DFT results

[PBEsol] WGeAs(010) surface (C2/m, monoclinic), 8.1 Å film: workfunction = 4.79 eV
[PBEsol] Ni2HfGe2 (I4/mmm), (100) surface, 5.7 Å film: workfunction = 4.60 eV
[PBEsol] Ba-Ca-Mg compound Ba3CaMg (Cmcm, orthorhombic), (001) surface plane, 6.2 Å film: workfunction = 2.48 eV
[r²SCAN+rVV10] Sr-Pt-Zn compound SrPtZn (P-6m2, hexagonal), (11-20) surface plane, 8.6 Å film: workfunction = 3.21 eV
[PBEsol] Hf-Co-Ag compound Hf4CoAg (P4/mmm, tetragonal), (110) surface plane, 4.5 Å film: workfunction = 3.85 eV
[HSEsol] Pd-Sn compound Pd5Sn (C2/m, monoclinic), (100) surface plane, 4.1 Å film: workfunction = 4.50 eV
[HSE06] Fe-Ga compound Fe2Ga3 (P-3m1, trigonal), (0001) surface plane, 9.8 Å film: workfunction = 4.72 eV
[mBEEF] Mg-Hf-Pt compound Mg2HfPt3 (P-3m1, trigonal), (10-10) surface plane, 11.8 Å film: workfunction = 3.94 eV